## UNaBr5 in C2/c
r2SCAN+U results
sizes of spin moments (with spin-orbit coupling, U): 1.85 μB

## CeLa2Tl3Te6 in C2/m
r2SCAN+rVV10 results
sizes of spin moments (with spin-orbit coupling, Ce): 1.04 μB
net spin moment (with spin-orbit coupling): 0.99 μB per formula unit